| Crystal | Space group | System | Theory | Result |
|---|---|---|---|---|
| orthorhombic ordered Ba<sub>0.5</sub>Ca<sub>0.5</sub>Ga<sub>2</sub>O<sub>4</sub> | Imm2, #44 | calculated at 600 K | r2SCAN | cubic forces at classical thermal displacements percent of harmonic 25; four phonon percent of heat carrying phonons scattering 19; tunnelling percent of conductivity 34 |
| Sm3Au3Bi4 | I-43d | at 600 K | r2SCAN+rVV10 | cubic forces at classical thermal displacements percent of harmonic 28; four phonon percent of heat carrying phonons scattering 8; tunnelling percent of conductivity 21 |
| AlCl₃ | C2/m | for T = 600 K | r2SCAN+rVV10 | cubic forces at classical thermal displacements percent of harmonic 21; four phonon percent of heat carrying phonons scattering 12; tunnelling percent of conductivity 9 |
| rhombohedral AlFe<sub>4</sub>VSi<sub>2</sub> | R-3m, #166 | calculated at 300 K | r2SCAN | cubic forces at classical thermal displacements percent of harmonic 10; four phonon percent of heat carrying phonons scattering 6; tunnelling percent of conductivity 0.00 |
| tetragonal Bi<sub>2</sub>NdO<sub>4</sub>Cl | P4/mmm, #123 | calculated at 600 K | r2SCAN | cubic forces at classical thermal displacements percent of harmonic 22; four phonon percent of heat carrying phonons scattering 18; tunnelling percent of conductivity 12 |
| Cd2(SeO3)F2 | Pnma | at 300 K | r2SCAN | cubic forces at classical thermal displacements percent of harmonic 18; four phonon percent of heat carrying phonons scattering 14; tunnelling percent of conductivity 19 |
| rhombohedral magnesium orthotellurate (Mg<sub>3</sub>TeO<sub>6</sub>) | R3, #146 | calculated at 300 K | r2SCAN | cubic forces at classical thermal displacements percent of harmonic 13; four phonon percent of heat carrying phonons scattering 3; tunnelling percent of conductivity 2 |
| rhombohedral ordered Mg<sub>0.5</sub>Zn<sub>0.5</sub>O | R-3m, #166 | calculated at 300 K | r2SCAN | cubic forces at classical thermal displacements percent of harmonic 16; four phonon percent of heat carrying phonons scattering 11; tunnelling percent of conductivity 4 |
| hexagonal GaNiEr<sub>3</sub>S<sub>7</sub> | P6<sub>3</sub>, #173 | calculated at 300 K | r2SCAN | cubic forces at classical thermal displacements percent of harmonic 18; four phonon percent of heat carrying phonons scattering 5; tunnelling percent of conductivity 12 |
| monoclinic ScCuS<sub>2</sub> | C2/m, #12 | calculated at 300 K | r2SCAN | cubic forces at classical thermal displacements percent of harmonic 21; four phonon percent of heat carrying phonons scattering 12; tunnelling percent of conductivity 6 |
| wurtz-stannite SnCdLi<sub>2</sub>S<sub>4</sub> | - | calculated at 300 K | r2SCAN | cubic forces at classical thermal displacements percent of harmonic 22; four phonon percent of heat carrying phonons scattering 12; tunnelling percent of conductivity 2 |
| monoclinic CdSbP | C2, #5 | calculated at 300 K | r2SCAN+rVV10 | cubic forces at classical thermal displacements percent of harmonic 19; four phonon percent of heat carrying phonons scattering 10; tunnelling percent of conductivity 2 |
| monoclinic Sn<sub>2</sub>AgAs<sub>3</sub> | Cc, #9 | calculated at 600 K | r2SCAN+rVV10 | cubic forces at classical thermal displacements percent of harmonic 28; four phonon percent of heat carrying phonons scattering 34 |
| rhombohedral GaSbO<sub>3</sub> | R-3, #148 | calculated at 300 K | r2SCAN+rVV10 | cubic forces at classical thermal displacements percent of harmonic 15; four phonon percent of heat carrying phonons scattering 3; tunnelling percent of conductivity 1 |
| Ti3TaN4 | Pm-3m | at 300 K | r2SCAN | cubic forces at classical thermal displacements percent of harmonic 14; four phonon percent of heat carrying phonons scattering 24; tunnelling percent of conductivity 2 |
| orthorhombic PbNiSe<sub>2</sub>O<sub>6</sub> | Cmc2<sub>1</sub>, #36 | calculated at 300 K | r2SCAN+U | cubic forces at classical thermal displacements percent of harmonic 15; four phonon percent of heat carrying phonons scattering 20; tunnelling percent of conductivity 24 |
| triclinic ordered In<sub>0.25</sub>Ga<sub>1.75</sub>O<sub>3</sub> | P-1, #2 | calculated at 300 K | r2SCAN | cubic forces at classical thermal displacements percent of harmonic 15; four phonon percent of heat carrying phonons scattering 4 |
| monoclinic cerium orthoniobate (CeNbO<sub>4</sub>) | C2/c, #15 | calculated at 600 K | r2SCAN+U | cubic forces at classical thermal displacements percent of harmonic 21; four phonon percent of heat carrying phonons scattering 25; tunnelling percent of conductivity 35 |
| monoclinic magnesium metaphosphate (MgP<sub>2</sub>O<sub>6</sub>) | C2/c, #15 | calculated at 600 K | r2SCAN | cubic forces at classical thermal displacements percent of harmonic 18; four phonon percent of heat carrying phonons scattering 33; tunnelling percent of conductivity 51 |
| La2MgPtO6 | P21/c | at 300 K | r2SCAN | cubic forces at classical thermal displacements percent of harmonic 15; four phonon percent of heat carrying phonons scattering 5; tunnelling percent of conductivity 7 |
| orthorhombic V<sub>2</sub>SiO<sub>4</sub> | Pnma, #62 | calculated at 300 K | r2SCAN+U | cubic forces at classical thermal displacements percent of harmonic 15; four phonon percent of heat carrying phonons scattering 4; tunnelling percent of conductivity 2 |
| tetragonal SnInCuSe<sub>4</sub> | I-4, #82 | calculated at 600 K | r2SCAN+rVV10 | cubic forces at classical thermal displacements percent of harmonic 29; four phonon percent of heat carrying phonons scattering 23; tunnelling percent of conductivity 6 |
| tetragonal CrAlBiO<sub>6</sub> | P4<sub>2</sub>nm, #102 | calculated at 300 K | r2SCAN | cubic forces at classical thermal displacements percent of harmonic 13; four phonon percent of heat carrying phonons scattering 3; tunnelling percent of conductivity 5 |
| La3UO6Cl3 | P63/m | at 300 K | r2SCAN | cubic forces at classical thermal displacements percent of harmonic 14; four phonon percent of heat carrying phonons scattering 7; tunnelling percent of conductivity 20 |
| Mg30CdZnO32 | P4/mmm | at 300 K | r2SCAN | cubic forces at classical thermal displacements percent of harmonic 12; four phonon percent of heat carrying phonons scattering 4 |
| wurtz-stannite CCdTS | - | calculated at 300 K | r2SCAN | cubic forces at classical thermal displacements percent of harmonic 23; four phonon percent of heat carrying phonons scattering 22; tunnelling percent of conductivity 2 |
| Mg30ZnFeO32 | P4/mmm | at 300 K | r2SCAN+U | cubic forces at classical thermal displacements percent of harmonic 12; four phonon percent of heat carrying phonons scattering 4 |
| monoclinic aluminium selenide (Al<sub>2</sub>Se<sub>3</sub>) | Cc, #9 | calculated at 600 K | r2SCAN | cubic forces at classical thermal displacements percent of harmonic 24; four phonon percent of heat carrying phonons scattering 19; tunnelling percent of conductivity 6 |
| trigonal IrScMnO<sub>6</sub> | P-31c, #163 | calculated at 600 K | r2SCAN+U | cubic forces at classical thermal displacements percent of harmonic 22; four phonon percent of heat carrying phonons scattering 6; tunnelling percent of conductivity 18 |
| chalcopyrite copper gallium disulfide | - | calculated at 300 K | r2SCAN | cubic forces at classical thermal displacements percent of harmonic 21; four phonon percent of heat carrying phonons scattering 13; tunnelling percent of conductivity 2 |
| cubic ordered ZnTe<sub>0.125</sub>Se<sub>0.875</sub> | F-43m, #216 | calculated at 300 K | r2SCAN | cubic forces at classical thermal displacements percent of harmonic 21; four phonon percent of heat carrying phonons scattering 14 |
| MnPtGeO6 | P-31c | at 300 K | r2SCAN+U | cubic forces at classical thermal displacements percent of harmonic 12; four phonon percent of heat carrying phonons scattering 2; tunnelling percent of conductivity 3 |